crystal; functional; remark; distance to the nearest Ir atom (at the easiest hop's saddle) [Å]; height above the clean surface's outermost atom (at the easiest hop's saddle) [Å]; Bader charge (at the easiest hop's saddle) [e]; magnitude of its Hirshfeld spin moment (at the easiest hop's saddle) [μB]
a single Mo adatom on Ir(111) with a quarter monolayer of I; r2SCAN+rVV10; "the slab's magnetism may be an artefact; the added element's arrangement is assumed"; 2.27; -0.38; 1.05; 0.00
single Mo adatom on Rh(111) covered by one pseudomorphic Ir layer; GGA-PBEsol; the added element's arrangement is assumed; 2.28; 1.78; 0.76; 0.00
isolated Cu adatom on 1 ML pseudomorphic Ir/Cu(111); r2SCAN+rVV10; "the program warned about an electronic state; the added element's arrangement is assumed"; 2.50; 2.07; 0.35; 0.00